Simulation summary

[RPBE//r2SCAN+rVV10] amorphous SiO₂ slab with an areal density of 4.1 OH per nm², etch step (*O)SiF3 + HF(g) + HF(g) → *OH + HF(g) + SiF4(g) (HF breaking the last Si-O back bond, with a second HF as the proton's relay; once the site has reacted with 1 HF), site with one Si atom initially bonded to three F (1.56, 1.57, 1.57 Å) and one O (1.59 Å), 1.45 nm² surface cell (remark: not checked against measurements; one patch of a glass that a learned potential made; one site of one small amorphous model; the surface is metastable, as it has a lower form): E_coads of both molecules before reaction (negative if bound) = -0.79 eV, reaction energy ΔE = E(separated products) − E(separated reactants) = -0.55 eV, energy of the adsorbed products relative to the separated reactants, before desorption = -0.53 eV, total desorption energy of both gaseous products = -0.02 eV
[rev-vdW-DF2//r2SCAN+rVV10] Si(100)-(2×1), with one OH and one H on each dimer, and every OH on the same side of the row, etch step (*Si)2(*SiH)Si(OH) + HF(g) + H2O(g) → (*Si)2SiF(OH) + *SiH2 + H2O(g) (HF breaking the Si-Si dimer bond, with H2O as the proton's relay), 1.18 nm² cell (remark: not checked against measurements): E_coads of both molecules before reaction (negative if bound) = -1.14 eV, reaction energy ΔE = E(separated products) − E(separated reactants) = -1.35 eV
[rev-vdW-DF2//r2SCAN+rVV10] (0001) surface of β-Si₃N₄ covered by 6.0 NH₂ and 6.0 NH per nm², reaction N-Hf(C5H5)(NMe2)2* + NH3 + NH3 → N-Hf(C5H5)(NH2)(NMe2)* + HNMe2 + NH3 (co-reactant's ligand exchange; following N-H* + HfCp(NMe2)3 → N-Hf(C5H5)(NMe2)2* + HNMe2; the grafted Hf is bonded to one NH of the surface), periodic surface cell, 1.50 nm² (remark: not checked against measurements): pre-reaction co-adsorption energy of both molecules, negative for binding = -0.72 eV, net reaction energy including product desorption, from separated reactants to separated products = 0.08 eV, best-site reaction energy including product desorption, from separated reactants to separated products (best of the sites found) = -0.17 eV, E(adsorbed products) − E(separated reactants), before desorption = -0.25 eV, total desorption energy of the two gaseous products = 0.33 eV